an O vacancy near the interface of SiO2 on Si(001) (model 3), 0.1 Å into the amorphous SiO2 from interface 1, total charge 0, reaction: Si-Si + NH3 → Si-NH2 + H-Si | r2SCAN (remark: one path at one site in one model; the bonds that change differ from those named; not checked against measurements) | relative energy of the initial state (zero: separated neutral site and NH3 gas molecule): 0.32 eV | E_TS − E(site⁰) − E(NH3, gas): 1.97 eV | energy of the final state with respect to the neutral site plus free NH3: -0.05 eV
a regular Si-O bond near the interface of SiO2 on the polar faces of 4H-SiC (model 3), 0.2 Å into the amorphous SiO2 from interface 1, the Si face, (0001), of 4H-SiC against SiO2, total charge 0, reaction: Si-O + NH3 → Si-NH2 + H-O | HSE06 (remark: one path at one site in one model; the bonds that change differ from those named; not checked against measurements) | relative energy of the initial state (zero: separated neutral site and NH3 gas molecule): -0.29 eV | E_TS − E(site⁰) − E(NH3, gas): 1.79 eV | energy of the final state with respect to the neutral site plus free NH3: 0.72 eV